compound	case	theory	remark	net spin moment, q = 0 [μB]	minimum bond length at the Br atom (Br–Si bond), charge state 0 [Å]	partial charge of the bromine atom from intrinsic atomic orbitals, charge state 0 [e]
Si dangling bond (backed by two O and one Si) with added Br near the interface of SiO2 on Si0.75Ge0.25(110) strained to Si	at a depth of 1.4 Å in amorphous SiO2 from interface 1	HSE06	one site in one model	0.00	2.198	-0.21